The band of the Si-H stretch of SiH bonded to three Si (one mode per cell) at the reacting site after the step Si-H* + SiMe3Cl → Si-SiMe3* + HCl on Si(100)-(2×1):H with one H bonded to each Si of every dimer (simulation cell of 1.2 nm²) was studied in DFT (PBEsol) (remark: the product may have lower forms), where its harmonic vibrational wavenumber ν̃ equals 2101 cm-1.
Within r2SCAN+rVV10, the band of the C-H stretch of CH3 bonded to N (the higher in wavenumber of 2 such; 3 modes per cell) at the reacting site after the step O-H* + SiMe2(NMe2)2 → O-SiMe(NMe2)2* + CH4 on amorphous SiO2 surface with 4.1 OH groups per nm² (simulation cell of 1.5 nm²) (remark: such values missed their lab check in r2SCAN+rVV10; one small patch, and a learned potential made the glass; the product may have lower forms) is found to have a mean harmonic wavenumber weighted by IR intensity of 3042 cm-1, an anharmonic vibrational frequency in the Morse approximation of 2910 cm-1 and a harmonic frequency ω of the deuterated analog (D for H) of 2244 cm-1.
The band of the rock of CH3 bonded to Si (mixed with the antisymmetric Si-C stretch of CH3 bonded to Si; the 3rd highest in wavenumber of 3 such; 2 modes per cell) at the reacting site after the step O-H* + SiMe3(NMe2) → O-SiMe3* + HNMe2 on 4H-SiC(0001) with one Si–OH bond at every outermost Si atom (simulation cell of 1.0 nm²) was studied in DFT (PBEsol) (remark: an idealized termination; the product may have lower forms), where its mean harmonic wavenumber weighted by IR intensity equals 646 cm-1.
The band of the bend of CH bonded to two C (mixed with the C-C stretch of CH bonded to two C; the 5th highest in wavenumber of 9 such; one mode per cell) at the reacting site after the step OH* + aniline → NHPh* + H2O on hydroxyl-terminated monoclinic HfO2(-111) with 2.3 terminal and 2.3 bridged OH per nm² (simulation cell of 1.3 nm²) was studied in rev-vdW-DF2 (remark: such values missed their lab check in r2SCAN+rVV10; the product may have lower forms), where its harmonic vibrational wavenumber ν̃ equals 1067 cm-1.
The band of the bend of OH bonded to two Al and Hf (the 3rd highest in wavenumber of 3 such; one mode per cell) at the reacting site after the step O-H* + O-HfCl3* → (O)2HfCl2* + HCl (earlier: HfCl4 binds at O-H and loses Cl as HCl) on hydroxylated α-Al2O3(0001) surface with 15.3 bridging OH groups per nm² (simulation cell of 1.4 nm²) was studied in DFT (PBEsol) (remark: such values missed their lab check in r2SCAN+rVV10; the product may have lower forms), where its harmonic vibrational wavenumber ν̃ equals 739 cm-1.
The band of the bend of NH bonded to two Si (the lower in wavenumber of 2 such; one mode per cell) at the reacting site after the step N-H* + SiH2I2 → N-SiH2I* + HI on NH2/NH-terminated β-Si3N4(0001) (6.0 NH2 nm⁻², 6.0 NH nm⁻²) (simulation cell of 1.5 nm²) was studied in DFT (PBEsol) (remark: such values missed their lab check in r2SCAN+rVV10; the product may have lower forms), where its harmonic vibrational wavenumber ν̃ equals 959 cm-1.
Within DFT (PBEsol), the band of the antisymmetric deformation of CH3 bonded to Si (6 modes per cell) at the reacting site after the step N-H* + SiMe3(NMe2) → N-SiMe3* + HNMe2 on AlN(10-10) surface with each top-layer Al capped by one NH2 and each top-layer N by one H (simulation cell of 0.9 nm²) (remark: the product may have lower forms) is found to have a mean harmonic wavenumber weighted by IR intensity of 1381 cm-1.
N replacing O adjacent to Al replacing Ga in InGaZnO4 (P2/m) (Ga and Zn ordered in rows, charge +2, C1 but nearly Cs symmetry, local vibrational mode: the 3rd highest of 4 found about its light atoms, shared by the defect's Al and N) was studied in HSE06 at r2SCAN's lattice (remark: its lab check passed, but had no case like this; the defect has a further local mode, which wasn't calculated), where its ω_harm equals 778 cm-1.
Within rev-vdW-DF2, the band of the scissor of CH2 bonded to C and N (mixed with the antisymmetric deformation of CH3 bonded to C; 3 modes per cell) at the reacting site after the step Ge-H* + Hf(NEtMe)4 → Ge-Hf(NEtMe)3* + HNEtMe on Ge(100)-(2×1):H with one H bonded to each Ge of every dimer (simulation cell of 1.3 nm²) (remark: the product may have lower forms) is found to have a mean harmonic wavenumber weighted by IR intensity of 1442 cm-1.
Within PBEsol at r2SCAN's lattice, C on O's site next to C on O's site in bixbyite In2O3 (Ia-3) (charge +2, C2 symmetry, local vibrational mode: the only one, mainly a stretch of C-C) (remark: its lab check passed, but had no case like this) is found to have an ω_harm of 1819 cm-1.